Simulation summary

- S diffusion along the coincidence interface of Ir(111) with bcc Ta(110), matched at 6:5 surface cells, rotated by 19.5°, Ta strained by 0.8% and -1.3%: PBEsol (remark: the same calculation in r2SCAN missed its lab check; an idealized interface; metastable, as the host can rebuild around the defect; the defect probably lies lower away from the interface) S interstitial(cy) migration barrier along [-101] 0.57 eV, S interstitial(cy) migration barrier along [1-21] 0.57 eV